| compound | case | method | remark | result |
|---|---|---|---|---|
| non-crystalline SiO2 | one HCl molecule, most stable site in a single supercell, center 3.03 Å from the nearest unperturbed host atom, shortest guest–host distance d(H–O) = 1.90 Å | r2SCAN on r2SCAN+rVV10 geometries | not checked against measurements; a learned potential made the glass | gas insertion energy E_ins (w.r.t. the free gas, negative for binding) -0.19 eV |
| second transition state in the aqueous oxidation of the Si-H bond of Si(OSiH3)2(SiH3)-H (a cluster model of silicon's native oxide) by H2O2 | 3 further explicit waters, etchant at 1 mol/L, multistep oxidation; at this point: H-O forms, Si-H breaks, O-O breaks and H transfer | B3LYP-D4/C-PCM | - | d(Si–H) for the bond to the leaving group 1.598 Å; imaginary-mode frequency νi (magnitude) 647 cm-1 |
| [Cu(OH)(H2O)4]⁺(aq) | square pyramidal, doublet | ωB97M-V/SMD//B3LYP-D4 with 12 explicit outer waters | - | Σq_IAO(outer H2O) 0.22 e |
| SiH3N(CH3)2(ads) → SiH2N(CH3)2(ads) + H(ads) on MoSi2(112) (tetragonal, Si termination, O precoverage 12.1 nm⁻²) | 1.24 nm² surface supercell | rev-vdW-DF2 | this method missed its lab check on clean surfaces' barriers; the layer has a lower arrangement that the search missed; the surface itself rearranges; may include a further rebuilding of the surface; it binds differently on the clean surface | ΔETS relative to the clean surface (gas-phase reference for both) 0.81 eV |